r2SCAN meta-GGA predicts that Bi replacing Cu (BiCu) in Cu2O (Pn-3m, #224) (1 of 16 replaced) has a lattice parameter along the a axis of 4.341 Å, a mean distance between the dopant and its 2 nearest neighbours of 2.344 Å and a relative change in volume per atom of 6.186 %.

HSE06 hybrid DFT gives Hg replacing Cu (HgCu) in Sr3Cu2Zn2As4 (P-3m1, #164) (1 of 6 replaced) a substitutional energy of 1.34 eV.

BLYP predicts that a neutral vacant Al site (VAl) (site 1 of 2) in IrCoNi2Al4 (I4mm, #107) (32 atoms/cell) has a N(E) within ~0.4 eV of EF of 0.482 states/eV per atom.

HSE06 hybrid DFT predicts that a neutral vacant Ge site (VGe) (site 1 of 2) in SnSiGe2 (Pmc2_1, #26) (32 atoms/cell) (remark: doubtful) has a cell spin magnetic moment of 2 μ_B.

rev-vdW-DF2 predicts that a neutral vacant Au site (VAu) (11-fold site) in MgAu5Al (P4/mmm, #123) (28-atom host supercell, chemical potentials taken from the elemental phases) (remark: doubtful: it includes the strain energy of another functional's geometry) has an E_form of 0.87 eV.

HISS predicts that the (11-20) surface of TlCoBiCl6 (P312) (13.4 Å film) has an electron affinity of 3.20 eV.

HSE06 hybrid DFT gives CaScMg4Cu4 (P-1) a volume of 20.4 Å³/atom.

HSE06 hybrid DFT gives Ga replacing Si (GaSi) in La2InSi2 (P4/mbm, #127) (1 of 12 replaced) a substitutional energy of 0.06 eV.

HSE06 hybrid DFT gives TiAl3N4 (I4/mmm, #139) a N(E) within ~0.4 eV of EF of 0.218 states/eV per atom.

r2SCAN meta-GGA predicts that a HfTiNiSi3(010) slab (Amm2, #38) (7.4 Å thick film) has a N(E) within ~0.2 eV of EF of 0.633 states/eV per atom.

SevenNet-l3i5 (machine-learned potential) gives GdRu4Sn6 (I-42m, #121) a formation energy of -0.34 eV atom⁻¹.

HSE06 hybrid DFT predicts that a MgLa2HfO6(11-20) slab (R-3, #148) (5.7 Å thick film) has a mean nearest-neighbour distance of 2.058 Å, a separation of the film's two opposite outermost atomic planes of 5.069 Å and a smallest interatomic separation of 1.948 Å.